DFT results

fluorinated m-HfO2(-111) with 18.3 F/nm², reaction Hf* + 4 F* + 3 CH3OH(g) → Hf vacancy + HfF(OCH3)3(g) + 3 HF(g) at a top Hf atom (originally bonded to 6 F; already out on the surface, 6.3 Å from its lattice site), in a rebuilt form of the surface, 1.31 nm² cell
functional: r2SCAN+rVV10
remark: this method missed its lab check on which materials etch; the surface has many rebuilt forms, and lower ones may exist; the surface is metastable, as it has a lower form
energy change of the overall reaction per etched atom: 3.91 eV